Computed values

When HfCp(NMe2)3 adsorbed on bare Pt(111) (molecular adsorption, coverage 0.94 nm⁻²) is calculated with rev-vdW-DF2, the shortest bond from adsorbate N to surface Pt is 2.15 Å.